{"compound": "Lu5Ir2", "space_group": "C2/c", "system": "(110) surface, 11.6 Å film", "method": "r2SCAN", "E_vac − E_F [eV]": 3.18}